First-principles data

Formula  Case  Method  Remark  Isotropic hyperfine parameter a(⁶⁹Ga) [MHz]  Axial hyperfine coupling constant b of ⁶⁹Ga (with A∥ = a + 2b) [MHz]
GaN  oxygen-lithium pair (O_{N}–Li_{Ga}), charge 0, spin 1/2, about Cs symmetry, nucleus: Ga with 4 N at 1.94 to 1.95 Å, 4.38 Å from the atom with the most spin, mean of 2 alike  HSE06  the isotropic part lacks core polarization  -7.23  0.81